Computed values

We ran r2SCAN on Co3Pt in I4/mmm and found that its D(EF) is 0.86 per eV per atom.
When Zr2Nb in P4/nmm, No. 129 is calculated with r2SCAN, the D(EF) is 1.40 per eV per atom.
We ran r²SCAN+rVV10 on BaAu2Bi2 in I4/mmm, No. 139 and found that its D(EF) is 0.49 per eV per atom.
When Zr2Rh3Zn in P-3m1, No. 164 is calculated with r2SCAN, the D(EF) is 0.68 per eV per atom.
When Hf4AuC2 in Cmcm, No. 63 is calculated with r2SCAN, the D(EF) is 0.38 per eV per atom.
When Ag5Bi in Cmmm, No. 65 is calculated with r2SCAN, the D(EF) is 0.26 per eV per atom.
When Sr4Ca3Mg in P4/mmm, No. 123 is calculated with r2SCAN, the D(EF) is 1.19 per eV per atom.
When ZrTi2AgN in P4/mmm, No. 123 is calculated with r2SCAN, the D(EF) is 0.43 per eV per atom.